Simulation summary

* Ni2Al3 (space group P-3m1), interstitial B, B takes a site of Ni and pushes that atom out, under 1 bar each of B2H6 and H2, if no compound forms: r2SCAN+rVV10 on rescaled r2SCAN geometries (remark: not checked against measurements; the lowest interstitial has a host atom off its site, which may take a high barrier to reach; in the undisturbed crystal it would dissolve less, bind to vacancies more strongly and perhaps move faster; beyond the dilute limit, so only a formal value) log₁₀ solubility of B (B/host atomic ratio) at 800 °C -0.5
* (111) face of bare gold, ordered monolayer of C6H6O (R-OH → RO* + ½ H2, R = phenyl), molecules packed at 3.92 per nm², 2 to a cell: rev-vdW-DF2 (remark: not checked against measurements; without the herringbone reconstruction) reaction energy per molecule relative to the uncoated surface and gas-phase molecules (negative = favorable) 0.42 eV, area-normalized reaction energy with respect to the uncoated substrate and the vapor (negative values favorable) 1.6 eV/nm², work function of the bare surface 5.49 eV
* the aqueous conversion of [VO(C3H3O4)(C3H4O4)(OH)]⁺ (distorted octahedral, singlet, ligand bound by 4 carboxyl O, protonated at carboxyl O ×3) to [VO(C3H3O4)(C3H4O4)(OH)(H2O)]⁺ (octahedral, singlet, ligand bound by 3 carboxyl O, protonated at carboxyl O ×3), balanced by liquid water; ligand, in any protonation state: malonate: r2SCAN-D4/SMD//B3LYP-D4 with no outer waters (remark: not checked against measurements) standard free energy change ΔG° at 25 °C 18.8 kJ/mol
* diamond(111), with one H on each top C atom, etch step (*C)3CH + CH3(g) → (*C)3C• + CH4(g) (CH3• taking H), 0.88 nm² cell: HSE06-D3(BJ)//r2SCAN+rVV10 with a ωB97M-V cluster correction (remark: not checked against measurements) pre-reaction adsorption energy (negative = favorable) -0.11 eV, ΔE_rxn with reactants and products at infinite separation -0.23 eV, energy of the adsorbed products relative to the separated reactants -0.37 eV, energy required to desorb the volatile reaction product 0.14 eV
* NO(ads) on Rh(111) with an initial acetylacetonate coverage of 1.9 per nm², 1.57 nm² cell, acac: acetylacetonate: optB88-vdW//rev-vdW-DF2 (remark: the same calculation in rev-vdW-DF2 missed its lab check on clean surfaces) adsorption energy (negative values indicate binding) -2.70 eV
* amorphous Ga-Zn-O with Ga:Zn = 1:5, O atom (bonded to 2 Ga and 2 Zn at 1.89 to 2.12 Å), quenched, defect-free, sample ID 3: HSE06 on r2SCAN geometries (remark: such values missed their lab check; a learned potential made the glass; the sign means little, as η is near 1) ¹⁷O NMR quadrupolar coupling parameter C_Q 2.30 MHz
* Ga(C2H5)3 + CF3 → Ga(CH3CH)(C2H5)2 + CHF3 (abstraction, gas phase): PW6B95-D3(BJ)//ωB97X-D3(BJ) ΔH_rxn at 298 K -48.8 kJ/mol
* a-Al2O3 between two W(110) contacts (6.2 extra O/nm²), O atom (bonded to 2 Al at 1.84 to 1.88 Å and 2 W at 2.14 to 2.23 Å; 2.8 Å from the defect's centre; 1.7 Å into the amorphous Al2O3 from the electrode's outer plane) at H on O's site (1.5 Å into the amorphous Al2O3 from the electrode's outer plane) in a stack: PBEsol ΔSCF on r2SCAN geometries (remark: atoms' shifts narrowly missed their lab check; one small model of the interface; the stack has a lower, rebuilt form; includes a wider rearrangement of the stack; atoms move off their sites; the shift's zero is unsure by a few tenths of an eV) O 1s BE shift (reference: mean peak position in defect-free amorphous Al2O3, 3–5.5 Å from the metal) -0.46 eV, O 1s ΔBE, initial-state part (ref. mean line 3–5.5 Å from the metal in defect-free a-Al2O3) 0.72 eV, final-state relaxation contribution to the O 1s BE shift relative to the average for atoms 3 to 5.5 Å from the metal in pristine amorphous Al2O3 -1.18 eV